Relaxed structures from a DFT study of an ordered monolayer of the thiol C6H6S (R-SH → RS* + ½ H2, R = phenyl) on bare Mo(110)

They can include metastable forms, forms that only their symmetry keeps from distorting, and reference structures, such as a clean host or a free molecule. Many lattices were held, and may come from another functional. Learned potentials proposed many of the starting structures, and made any amorphous part.

A slab (12 C, 10 H, 28 Mo and 2 S atoms), relaxed in rev-vdW-DF2 with the first 14 atoms held:
52
Lattice="4.538 10.2683 0 -3.6304 2.5671 0 0 0 30" pbc="T T F"
Mo -1.815 1.284 1
Mo -2.723 3.851 1
Mo 0 3.851 1
Mo -0.908 6.418 1
Mo 1.815 6.418 1
Mo 0.908 8.985 1
Mo 3.63 8.985 1
Mo 0 0 3.223
Mo -0.908 2.567 3.223
Mo -1.815 5.134 3.223
Mo 0.908 5.134 3.223
Mo 0 7.701 3.223
Mo 2.723 7.701 3.223
Mo 1.815 10.268 3.223
Mo -2.71 3.863 5.434
Mo -0.006 3.854 5.441
Mo 3.622 8.994 5.422
Mo 2.721 11.547 5.447
Mo -0.903 6.416 5.477
Mo 1.822 6.401 5.475
Mo 0.913 8.974 5.493
Mo -0.914 2.555 7.538
Mo 0.88 5.161 7.63
Mo 1.804 10.294 7.587
Mo -3.537 2.548 7.675
Mo -1.808 5.068 7.698
Mo 0.004 7.687 7.671
Mo 2.767 7.745 7.757
C 0.033 1.63 9.445
H -0.957 2.217 9.525
S 2.208 6.053 9.475
S 2.901 9.567 9.593
C -0.11 0.232 9.926
H 1.138 3.461 9.937
C -2.476 4.934 10.045
H 0.915 9.425 10.949
C -2.925 2.311 10.969
C -1.71 4.395 11.078
C -0.942 8.366 11.199
H 1.422 11.569 11.34
C -1.93 3.094 11.553
H -0.982 5.048 11.564
C 0.271 8.892 11.649
H 0.901 4.707 11.723
C 1.847 5.113 12.079
H -1.327 2.689 12.369
C 0.66 8.702 12.974
H 1.623 9.094 13.313
C -1.391 7.499 13.407
C -0.169 8.004 13.857
H 1.582 4.389 14.091
H 0.139 7.851 14.894
